DFT results

Within HSE06 hybrid DFT, a film, in (100) orientation, of GeSbV (about 7 Å thick (on the ordered crystal's own axes), with Nb for the outermost V) is found to have a computed band gap of 0.0 eV.
Within r2SCAN meta-GGA, trigonal AuCu₂Mg₃Y₃ [P31m, #157] is found to have a density of states within about 0.4 eV of the Fermi level of 0.807 states/eV per atom.
orthorhombic AuBaMg₂Pt [Fmm2, #42] was studied in r2SCAN meta-GGA, where its density of states within about 0.4 eV of the Fermi level equals 0.405 states/eV per atom.
Within DFT (PBEsol), monoclinic Ag₄CaSr [C2, #5] is found to have a density of states within about 0.4 eV of the Fermi level of 0.391 states/eV per atom and an energy of mixing from CaAg2 and SrAg2 in the Imma structure of 5.805 meV/atom.
Within DFT (PBEsol), Ti2MoNi [P4/mmm] (remark: without LO-TO splitting) is found to have a top optical phonon of 309 cm⁻¹.
monoclinic Fe₄Ge₅Si₃ [C2, #5] was studied in WC (remark: doubtful: it includes the strain energy of another functional's geometry), where its energy of formation equals -0.1 eV per atom.
Within r2SCAN meta-GGA, Ca2IrSi [R3m] is found to have a lattice constant a of 4.102 Å and a lattice constant c of 23.00 Å.
tetragonal AlCu₂S₄Tl [I-4, #82] was studied in DFT (PBEsol), where its volume equals 20 Å³ per atom.